Calculated properties

hydroxylated monoclinic ZrO2(001), with 7.5 bridging OH per nm², after replacing 1.9 OH per nm² by Cl, 1.07 nm² cell
functional: r2SCAN+rVV10
remark: from a provisional projection
mean Cl-Zr ICOHP (added Cl bonded to 2 Zr): -2.75 eV
mean Cl-Zr bond order ICOBI (added Cl bonded to 2 Zr): 0.44